Q: What does HSE06-D3(BJ)//r2SCAN+rVV10 give for the reaction [C6H6N]* + ZrCl4 → Cl* + [C6H6N]ZrCl3 at a full inhibitor layer of aniline (bound by aniline + OH* → C6H6N* + H2O; 4.2 per nm²), less one molecule per cell, on amorphous HfO2 with 6.7 OH per 100 Å² of surface (lateral cell area: 1.19 nm²) (remark: not checked against measurements; in the adsorbed product the ligand only bridges to the surface; one patch of a glass that a learned potential made)?
A: The energy of the adsorbed products relative to the separated reactants is -0.83 eV.

Task: estimate the RPBE//r2SCAN+rVV10 result for H2O adsorbed on a full inhibitor layer of butyl(dimethylamino)dimethylsilane (bound by SiMe2(nBu)(NMe2) → SiC8H20N* + ½ H2; 2.0 per nm²) on clean tungsten (110) surface (lateral cell area: 1.48 nm²) (remark: r2SCAN+rVV10 missed its lab check on layers' densities and losses).
Answer: ΔE_ads for the molecularly adsorbed state (negative = stable) 0.52 eV

Q: What does transition-state theory on rev-vdW-DF2//r2SCAN+rVV10 give for bis(1-dimethylamino-2-propoxo)copper adsorbed on pristine (100) surface of TiN (10 Pa gas pressure, 1.78 nm² cell) (remark: not checked against measurements; the adsorbed molecule has a nearly broken bond)?
A: The common logarithm of the fraction of sites occupied by the intact molecule at equilibrium at 250 °C, disregarding reactions is 0.0.

Q: What does HSE06-D3(BJ)//r2SCAN+rVV10 give for the reaction Mo(PhEt)2 → Mo(PhEt)* + PhEt (Mo(PhEt)2 = bis(ethylbenzene)molybdenum) on 4H-SiC(0001) with 1 ML of H (one atop each surface Si) (lateral cell area: 0.98 nm²) (remark: not checked against measurements; a structure isn't fully relaxed; on the hexagonally stacked one of this polytype's two terraces)?
A: The ΔEr for non-interacting reactants going to non-interacting products is 0.11 eV.